Computed values

DFT-r2SCAN gives orthorhombic In3 Pt2 Sc3 [Cmcm] a median-to-maximum ratio of the plasma frequencies along the three principal axes of 0.84, an integrated solar absorptance A$_{sol}$ of an optically flat surface of 43 %, a light transmittance τ$_v$ of a layer of thickness 10 nm under daylight illumination of 32 %, a Q$_{LSP}$ (−ε′/ε″) at 633 nm of 0.18, a reflectivity R(λ = 633 nm) of 55 % and a polarised reflectance contrast ΔR at 633 nm of 10 points. DFT-r2SCAN gives tetragonal Nb8 Re1 [I4/mmm] a total magnetic moment per atom of 0.0 μB per atom. DFT-r2SCAN predicts that the (0001) face of trigonal N1 Pr2 [P$\bar{3}$m1] has a surface formation energy of 0.7 J/m2. AMSET without the carriers' screening of phonons (r2SCAN's bands fitted to HSE06's, with spin-orbit coupling) gives MgBeSi2P4 [I-4] a Fröhlich scattering fraction for holes in the impurity-free crystal at 900 K of 81 %, an AMSET p-type PF_best/PF_worst at 900 K and the optimal doping for the best axis of 1.1, a (S²σ)_max for hole doping along the highest-PF axis (AMSET, T = 900 K) of 44.3 μW/(cm K²), an AMSET electrical conductivity at 900 K for a hole concentration of 10¹⁹ cm⁻³ of 23 S/cm and a μ$_h$ (p = 10¹⁹ cm⁻³, 900 K, AMSET) of 14 cm²/(V s). DFT-r2SCAN predicts that cubic F6 Ga1 K2 Li1 [Fm$\bar{3}$m] has a total magnetic moment per atom of 0.0 μB per atom. PBE0 predicts that Ca4TiSn3Si4O20 [P-1] has an ε$_{inf}$ of 3.22, a min. optical phonon freq. (Γ point) of 54 1/cm and an ω$_{max}$(Γ) with LO–TO splitting of 1022 1/cm. DFT-r2SCAN predicts that the (2 1 0) face of orthorhombic Ca1 Cd1 Pt1 [Pnma] has a work function Φ of 3.5 eV. vdW-DF-cx predicts that hexagonal Ca5 Si7 [P$\bar{6}$2m] has a total magnetic moment per atom of 0.0 μB per atom. DFT-r2SCAN gives tetragonal La2 Rh2 Sn1 [P4/mbm] a formation energy of -0.8 eV/atom. DD-r2SCANH with spin-orbit coupling gives trigonal N2 Sn1 Zn1 [P3m1] a calculated bandgap energy of 1.8 eV. DFT-r2SCAN gives orthorhombic Mg6 Ni1 Rh5 [Immm] a bulk modulus B$_0$ of 123 GPa. DFT-r2SCAN gives rhombohedral ordered CaTe$_{0.75}$S$_{0.25}$ [R3m] (temperature: 300, grain: 20) a lattice thermal conductivity along the most conductive direction at 300 K (BTE, r2SCAN) of 2.36 W/mK, an average lattice thermal conductivity κ$_L$ at 300 K without isotope scattering (Boltzmann transport equation, r2SCAN) of 1.90 W/mK, a four-phonon contribution to the total scattering rate of heat-carrying phonons at 300 K (BTE, r2SCAN) of 14.3 %, a phonon mean free path at 50% cumulative lattice thermal conductivity at 300 K (BTE, r2SCAN) of 10.8 nm, an a-axis lattice thermal conductivity at 300 K (r2SCAN, phonon BTE) of 2.36 W/mK and a b-axis lattice thermal conductivity at 300 K from the Boltzmann transport equation with r2SCAN of 2.36 W/mK. DFT-r2SCAN predicts that LaNiSb [P63/mmc] has a total magnetic moment per atom of 0.0 μB per atom. DFT-r2SCAN gives the (103) surface of Mn4RuAl5 [Pmmm] a surface formation energy of 2.0 J/m2. HSEsol gives AgAlTeS [Cc] a formation energy of -0.7 eV/atom. Measurements on Ba3ZnNb2O9 (phase not stated) find a static permittivity of 41.1 (ceramic, at 9.5 GHz). r2SCANh gives Ba3ZnNb2O9 [P-3m1] an ε(0) of 50.